PtBi3 in Im-3
functional: DFT-r2SCAN
bulk modulus B: 73 GPa

Zr2ZnAl3 in Cmmm
functional: DFT-r2SCAN
bulk modulus B: 108 GPa

jervisite (NaScSi2O6)
functional: DFT-r2SCAN
bulk modulus B: 112 GPa

CaPtGa5 in P4/mmm
functional: DFT-r2SCAN
bulk modulus B: 76 GPa